First-principles data

Compound	Space group	Method	Remark	Result
hexagonal MoN2	P6_3/mmc	HSE06 with spin–orbit coupling	-	undoped conductivity over relaxation time (a, 900 K) 0.0020 ×10¹⁸ per Ω m s; undoped conductivity over relaxation time (c, 900 K) 0.0010 ×10¹⁸ per Ω m s
hexagonal CuScSi	P-62m	r2SCAN with spin–orbit coupling	The undoped crystal's own electrons and holes change the coefficient by 10 μV/K or more up to 10²¹ per cm³ at 300 K, up to 10²¹ at 600 K and up to 10²¹ at 900 K, and the second set's often at heavier doping and lower temperature too. Those values, of which some even have their sign reversed, hang on the overlap, and on giving electrons and holes the same relaxation time. r2SCAN can close a real gap. HSE06 gives these bands no gap	undoped conductivity over relaxation time (a, 300 K) 65 ×10¹⁸ per Ω m s; undoped conductivity over relaxation time (a, 600 K) 65 ×10¹⁸ per Ω m s; undoped conductivity over relaxation time (a, 900 K) 67 ×10¹⁸ per Ω m s; undoped conductivity over relaxation time (c, 300 K) 160 ×10¹⁸ per Ω m s; undoped conductivity over relaxation time (c, 600 K) 160 ×10¹⁸ per Ω m s; undoped conductivity over relaxation time (c, 900 K) 160 ×10¹⁸ per Ω m s
trigonal Mg5BaSb4	P-3m1	r2SCAN with spin–orbit coupling	The undoped crystal's own electrons and holes change the coefficient by 10 μV/K or more up to 10¹⁸ per cm³ at 600 K and up to 10¹⁹ at 900 K, and the second set's often at heavier doping and lower temperature too. Those values, of which some even have their sign reversed, hang on the gap, and on giving electrons and holes the same relaxation time. r2SCAN usually makes a gap too narrow. HSE06 gives these bands a gap of 0.65 eV	undoped conductivity over relaxation time (300 K) 1.9e-05 ×10¹⁸ per Ω m s; undoped conductivity over relaxation time (600 K) 0.017 ×10¹⁸ per Ω m s; undoped conductivity over relaxation time (900 K) 0.22 ×10¹⁸ per Ω m s
Cu2CdGeTe3Se	Cm	r2SCAN with spin–orbit coupling	The undoped crystal's own electrons and holes change the coefficient by 10 μV/K or more up to 10¹⁹ per cm³ at 300 K, up to 10²⁰ at 600 K and up to 10²⁰ at 900 K, and the second set's often at heavier doping and lower temperature too. Those values, of which some even have their sign reversed, hang on the gap, and on giving electrons and holes the same relaxation time. r2SCAN usually makes a gap too narrow. HSE06 gives these bands a gap of 0.52 eV	undoped conductivity over relaxation time (300 K) 0.46 ×10¹⁸ per Ω m s; undoped conductivity over relaxation time (600 K) 1.7 ×10¹⁸ per Ω m s; undoped conductivity over relaxation time (900 K) 3.7 ×10¹⁸ per Ω m s
Ca2Sn	Pnma	HSE06 with spin–orbit coupling	-	undoped conductivity over relaxation time (300 K) 0.0012 ×10¹⁸ per Ω m s; undoped conductivity over relaxation time (600 K) 0.14 ×10¹⁸ per Ω m s; undoped conductivity over relaxation time (900 K) 0.84 ×10¹⁸ per Ω m s
delafossite GaCuO2	-	r2SCAN with spin–orbit coupling	The undoped crystal's own electrons and holes change the coefficient by 10 μV/K or more up to 10¹⁸ per cm³ at 900 K, and the second set's often at heavier doping and lower temperature too. Those values hang on the gap, and on giving electrons and holes the same relaxation time. r2SCAN usually makes a gap too narrow. HSE06 gives these bands a gap of 2.43 eV	undoped conductivity over relaxation time (900 K) 0.0072 ×10¹⁸ per Ω m s
monoclinic AgP2	P2_1/c	r2SCAN with spin–orbit coupling	The undoped crystal's own electrons and holes change the coefficient by 10 μV/K or more up to 10¹⁸ per cm³ at 900 K, and the second set's often at heavier doping and lower temperature too. Those values hang on the gap, and on giving electrons and holes the same relaxation time. r2SCAN usually makes a gap too narrow. HSE06 gives these bands a gap of 1.23 eV	undoped conductivity over relaxation time (600 K) 0.0019 ×10¹⁸ per Ω m s; undoped conductivity over relaxation time (900 K) 0.052 ×10¹⁸ per Ω m s
orthorhombic ZrGeSe3S	Cmc2_1	r2SCAN with spin–orbit coupling	The undoped crystal's own electrons and holes change the coefficient by 10 μV/K or more up to 10¹⁸ per cm³ at 900 K, and the second set's often at heavier doping and lower temperature too. Those values hang on the gap, and on giving electrons and holes the same relaxation time. r2SCAN usually makes a gap too narrow. HSE06 gives these bands a gap of 1.24 eV	undoped conductivity over relaxation time (600 K) 0.0011 ×10¹⁸ per Ω m s; undoped conductivity over relaxation time (900 K) 0.035 ×10¹⁸ per Ω m s
orthorhombic CuBiSCl2	Cmcm	r2SCAN with spin–orbit coupling	The undoped crystal's own electrons and holes change the coefficient by 10 μV/K or more up to 10¹⁹ per cm³ at 600 K and up to 10²⁰ at 900 K, and the second set's often at heavier doping and lower temperature too. Those values, of which some even have their sign reversed, hang on the gap, and on giving electrons and holes the same relaxation time. r2SCAN usually makes a gap too narrow. HSE06 gives these bands a gap of 1.26 eV	undoped conductivity over relaxation time (300 K) 0.00071 ×10¹⁸ per Ω m s; undoped conductivity over relaxation time (600 K) 0.16 ×10¹⁸ per Ω m s; undoped conductivity over relaxation time (900 K) 1.1 ×10¹⁸ per Ω m s
trigonal Zn2Cu2Ca3As4	P-3m1	r2SCAN with spin–orbit coupling	The undoped crystal's own electrons and holes change the coefficient by 10 μV/K or more up to 10¹⁸ per cm³ at 300 K, up to 10¹⁹ at 600 K and up to 10²⁰ at 900 K, and the second set's often at heavier doping and lower temperature too. Those values hang on the gap, and on giving electrons and holes the same relaxation time. r2SCAN usually makes a gap too narrow. HSE06 gives these bands a gap of 0.61 eV	undoped conductivity over relaxation time (300 K) 0.058 ×10¹⁸ per Ω m s; undoped conductivity over relaxation time (600 K) 0.88 ×10¹⁸ per Ω m s; undoped conductivity over relaxation time (900 K) 3.0 ×10¹⁸ per Ω m s
ZnInPS	R3m	r2SCAN with spin–orbit coupling	-	undoped conductivity over relaxation time (600 K) 2.7e-05 ×10¹⁸ per Ω m s; undoped conductivity over relaxation time (900 K) 0.0027 ×10¹⁸ per Ω m s
monoclinic PbSe3	P2_1/m	r2SCAN with spin–orbit coupling	The undoped crystal's own electrons and holes change the coefficient by 10 μV/K or more up to 10¹⁸ per cm³ at 300 K, up to 10¹⁹ at 600 K and up to 10²⁰ at 900 K, and the second set's often at heavier doping and lower temperature too. Those values hang on the gap, and on giving electrons and holes the same relaxation time. r2SCAN usually makes a gap too narrow. HSE06 gives these bands a gap of 0.39 eV	undoped conductivity over relaxation time (best conducting, 300 K) 0.040 ×10¹⁸ per Ω m s; undoped conductivity over relaxation time (best conducting, 600 K) 1.3 ×10¹⁸ per Ω m s; undoped conductivity over relaxation time (best conducting, 900 K) 5.4 ×10¹⁸ per Ω m s; undoped conductivity over relaxation time (second, 300 K) 0.026 ×10¹⁸ per Ω m s; undoped conductivity over relaxation time (second, 600 K) 0.84 ×10¹⁸ per Ω m s; undoped conductivity over relaxation time (second, 900 K) 3.2 ×10¹⁸ per Ω m s
hexagonal Pd2Ge	P-62m	r2SCAN with spin–orbit coupling	The undoped crystal's own electrons and holes change the coefficient by 10 μV/K or more up to 10²¹ per cm³ at 300 K, up to 10²¹ at 600 K and up to 10²¹ at 900 K, and the second set's often at heavier doping and lower temperature too. Those values hang on the overlap, and on giving electrons and holes the same relaxation time. HSE06 gives these bands no gap	undoped conductivity over relaxation time (300 K) 470 ×10¹⁸ per Ω m s; undoped conductivity over relaxation time (600 K) 470 ×10¹⁸ per Ω m s; undoped conductivity over relaxation time (900 K) 470 ×10¹⁸ per Ω m s
tetragonal CdMgGe2As4	I-4	r2SCAN with spin–orbit coupling	The undoped crystal's own electrons and holes change the coefficient by 10 μV/K or more up to 10¹⁸ per cm³ at 900 K, and the second set's often at heavier doping and lower temperature too. Those values hang on the gap, and on giving electrons and holes the same relaxation time. r2SCAN usually makes a gap too narrow. HSE06 gives these bands a gap of 1.10 eV	undoped conductivity over relaxation time (600 K) 0.0020 ×10¹⁸ per Ω m s; undoped conductivity over relaxation time (900 K) 0.043 ×10¹⁸ per Ω m s
SiTe	Cmc21	r2SCAN with spin–orbit coupling	The undoped crystal's own electrons and holes change the coefficient by 10 μV/K or more up to 10¹⁸ per cm³ at 600 K and up to 10¹⁹ at 900 K, and the second set's often at heavier doping and lower temperature too. Those values, of which some even have their sign reversed, hang on the gap, and on giving electrons and holes the same relaxation time. r2SCAN usually makes a gap too narrow. HSE06 gives these bands a gap of 0.91 eV	undoped conductivity over relaxation time (300 K) 2.7e-05 ×10¹⁸ per Ω m s; undoped conductivity over relaxation time (600 K) 0.030 ×10¹⁸ per Ω m s; undoped conductivity over relaxation time (900 K) 0.39 ×10¹⁸ per Ω m s
cubic Ag3SeO4F	P-43m	r2SCAN with spin–orbit coupling	The undoped crystal's own electrons and holes change the coefficient by 10 μV/K or more up to 10¹⁸ per cm³ at 600 K and up to 10²⁰ at 900 K, and the second set's often at heavier doping and lower temperature too. Those values, of which some even have their sign reversed, hang on the gap, and on giving electrons and holes the same relaxation time. r2SCAN usually makes a gap too narrow. HSE06 gives these bands a gap of 1.97 eV	undoped conductivity over relaxation time (600 K) 0.020 ×10¹⁸ per Ω m s; undoped conductivity over relaxation time (900 K) 0.31 ×10¹⁸ per Ω m s
Ba2MgBi2	Cmc21	HSE06 with spin–orbit coupling	-	undoped conductivity over relaxation time (300 K) 8.4e-05 ×10¹⁸ per Ω m s; undoped conductivity over relaxation time (600 K) 0.024 ×10¹⁸ per Ω m s; undoped conductivity over relaxation time (900 K) 0.22 ×10¹⁸ per Ω m s
tetragonal TaO2	I4_1/a	r2SCAN with spin–orbit coupling	The undoped crystal's own electrons and holes change the coefficient by 10 μV/K or more up to 10¹⁹ per cm³ at 600 K and up to 10²⁰ at 900 K, and the second set's often at heavier doping and lower temperature too. Those values, of which some even have their sign reversed, hang on the gap, and on giving electrons and holes the same relaxation time. r2SCAN usually makes a gap too narrow. HSE06 gives these bands a gap of 1.32 eV; The holes are so heavy that they may hop rather than move in bands, which the calculation assumes	undoped conductivity over relaxation time (600 K) 0.020 ×10¹⁸ per Ω m s; undoped conductivity over relaxation time (900 K) 0.28 ×10¹⁸ per Ω m s
monoclinic Y4Te3Se4	C2/m	r2SCAN with spin–orbit coupling	-	undoped conductivity over relaxation time (900 K) 0.0013 ×10¹⁸ per Ω m s
hexagonal Al3BC	P6_3/mmc	HSE06 with spin–orbit coupling	-	undoped conductivity over relaxation time (a, 600 K) 0.00085 ×10¹⁸ per Ω m s; undoped conductivity over relaxation time (a, 900 K) 0.039 ×10¹⁸ per Ω m s; undoped conductivity over relaxation time (c, 600 K) 0.00029 ×10¹⁸ per Ω m s; undoped conductivity over relaxation time (c, 900 K) 0.013 ×10¹⁸ per Ω m s
hexagonal InMgHo	P-62m	r2SCAN with spin–orbit coupling	The undoped crystal's own electrons and holes change the coefficient by 10 μV/K or more up to 10²⁰ per cm³ at 300 K, up to 10²¹ at 600 K and up to 10²¹ at 900 K, and the second set's often at heavier doping and lower temperature too. Those values, of which some even have their sign reversed, hang on the overlap, and on giving electrons and holes the same relaxation time. r2SCAN can close a real gap. In the DFT code and without spin-orbit coupling, HSE06 gives these bands no gap	undoped conductivity over relaxation time (300 K) 67 ×10¹⁸ per Ω m s; undoped conductivity over relaxation time (600 K) 67 ×10¹⁸ per Ω m s; undoped conductivity over relaxation time (900 K) 69 ×10¹⁸ per Ω m s
orthorhombic SnLa3O6	Cmc2_1	HSE06 with spin–orbit coupling	-	undoped conductivity over relaxation time (c, 300 K) 100 ×10¹⁸ per Ω m s; undoped conductivity over relaxation time (c, 600 K) 120 ×10¹⁸ per Ω m s; undoped conductivity over relaxation time (c, 900 K) 130 ×10¹⁸ per Ω m s
monoclinic GeSb4S7	P2_1/m	r2SCAN with spin–orbit coupling	The undoped crystal's own electrons and holes change the coefficient by 10 μV/K or more up to 10¹⁸ per cm³ at 900 K, and the second set's often at heavier doping and lower temperature too. Those values hang on the gap, and on giving electrons and holes the same relaxation time. r2SCAN usually makes a gap too narrow. HSE06 gives these bands a gap of 1.58 eV	undoped conductivity over relaxation time (600 K) 4e-05 ×10¹⁸ per Ω m s; undoped conductivity over relaxation time (900 K) 0.0036 ×10¹⁸ per Ω m s
monoclinic SnBa2SbP	P2_1/m	HSE06 with spin–orbit coupling	-	undoped conductivity over relaxation time (best conducting, 300 K) 0.049 ×10¹⁸ per Ω m s; undoped conductivity over relaxation time (best conducting, 600 K) 1.1 ×10¹⁸ per Ω m s; undoped conductivity over relaxation time (best conducting, 900 K) 3.6 ×10¹⁸ per Ω m s; undoped conductivity over relaxation time (second, 300 K) 0.018 ×10¹⁸ per Ω m s; undoped conductivity over relaxation time (second, 600 K) 0.39 ×10¹⁸ per Ω m s; undoped conductivity over relaxation time (second, 900 K) 1.3 ×10¹⁸ per Ω m s
monoclinic Sn2CuAs3	Cc	r2SCAN with spin–orbit coupling	The undoped crystal's own electrons and holes change the coefficient by 10 μV/K or more up to 10¹⁹ per cm³ at 300 K, up to 10²⁰ at 600 K and up to 10²⁰ at 900 K, and the second set's often at heavier doping and lower temperature too. Those values, of which some even have their sign reversed, hang on the overlap, and on giving electrons and holes the same relaxation time. r2SCAN can close a real gap	undoped conductivity over relaxation time (300 K) 2.6 ×10¹⁸ per Ω m s; undoped conductivity over relaxation time (600 K) 7.0 ×10¹⁸ per Ω m s; undoped conductivity over relaxation time (900 K) 13 ×10¹⁸ per Ω m s
eta-Ta2N3	-	r2SCAN with spin–orbit coupling	The undoped crystal's own electrons and holes change the coefficient by 10 μV/K or more up to 10²¹ per cm³ at 300 K, up to 10²¹ at 600 K and up to 10²¹ at 900 K, and the second set's often at heavier doping and lower temperature too. Those values hang on the overlap, and on giving electrons and holes the same relaxation time. r2SCAN can close a real gap. HSE06 gives these bands no gap	undoped conductivity over relaxation time (a, 300 K) 110 ×10¹⁸ per Ω m s; undoped conductivity over relaxation time (a, 600 K) 110 ×10¹⁸ per Ω m s; undoped conductivity over relaxation time (a, 900 K) 110 ×10¹⁸ per Ω m s; undoped conductivity over relaxation time (b, 300 K) 230 ×10¹⁸ per Ω m s; undoped conductivity over relaxation time (b, 600 K) 220 ×10¹⁸ per Ω m s; undoped conductivity over relaxation time (b, 900 K) 220 ×10¹⁸ per Ω m s
Zr2Ni2AlBi	I-42d	r2SCAN with spin–orbit coupling	The undoped crystal's own electrons and holes change the coefficient by 10 μV/K or more up to 10¹⁹ per cm³ at 600 K and up to 10²⁰ at 900 K, and the second set's often at heavier doping and lower temperature too. Those values, of which some even have their sign reversed, hang on the gap, and on giving electrons and holes the same relaxation time. HSE06 gives these bands a gap of 0.68 eV	undoped conductivity over relaxation time (a, 600 K) 0.029 ×10¹⁸ per Ω m s; undoped conductivity over relaxation time (a, 900 K) 0.46 ×10¹⁸ per Ω m s; undoped conductivity over relaxation time (c, 600 K) 0.021 ×10¹⁸ per Ω m s; undoped conductivity over relaxation time (c, 900 K) 0.35 ×10¹⁸ per Ω m s
orthorhombic Zn3HgO4	Pmn2_1	r2SCAN with spin–orbit coupling	The undoped crystal's own electrons and holes change the coefficient by 10 μV/K or more up to 10¹⁹ per cm³ at 300 K, up to 10²⁰ at 600 K and up to 10²⁰ at 900 K, and the second set's often at heavier doping and lower temperature too. Those values, of which some even have their sign reversed, hang on the gap, and on giving electrons and holes the same relaxation time. r2SCAN usually makes a gap too narrow. HSE06 gives these bands a gap of 1.22 eV	undoped conductivity over relaxation time (c, 300 K) 0.19 ×10¹⁸ per Ω m s; undoped conductivity over relaxation time (c, 600 K) 1.1 ×10¹⁸ per Ω m s; undoped conductivity over relaxation time (c, 900 K) 2.6 ×10¹⁸ per Ω m s
monoclinic In2Ba3P4	C2/c	HSE06 with spin–orbit coupling	-	undoped conductivity over relaxation time (best conducting, 900 K) 0.00012 ×10¹⁸ per Ω m s; undoped conductivity over relaxation time (second, 900 K) 7.6e-05 ×10¹⁸ per Ω m s; undoped conductivity over relaxation time (third, 900 K) 6.3e-05 ×10¹⁸ per Ω m s
hexagonal Ga2CaP2	P6_3/mmc	r2SCAN with spin–orbit coupling	The undoped crystal's own electrons and holes change the coefficient by 10 μV/K or more up to 10¹⁸ per cm³ at 600 K and up to 10¹⁹ at 900 K, and the second set's often at heavier doping and lower temperature too. Those values hang on the gap, and on giving electrons and holes the same relaxation time. r2SCAN usually makes a gap too narrow. HSE06 gives these bands a gap of 0.76 eV	undoped conductivity over relaxation time (a, 300 K) 0.00033 ×10¹⁸ per Ω m s; undoped conductivity over relaxation time (a, 600 K) 0.074 ×10¹⁸ per Ω m s; undoped conductivity over relaxation time (a, 900 K) 0.56 ×10¹⁸ per Ω m s; undoped conductivity over relaxation time (c, 300 K) 0.00055 ×10¹⁸ per Ω m s; undoped conductivity over relaxation time (c, 600 K) 0.12 ×10¹⁸ per Ω m s; undoped conductivity over relaxation time (c, 900 K) 0.89 ×10¹⁸ per Ω m s
trigonal SnK2As2S6	P-3	r2SCAN with spin–orbit coupling	-	undoped conductivity over relaxation time (900 K) 0.0017 ×10¹⁸ per Ω m s
tetragonal Al2CuAgSe4	I-42m	HSE06 with spin–orbit coupling	-	undoped conductivity over relaxation time (900 K) 0.00014 ×10¹⁸ per Ω m s